According to PBEsol, the (100) face of LaIrRhSb2 (space group P4/nmm, tetragonal) (4.6 Å film) has a work function Φ of 3.73 eV.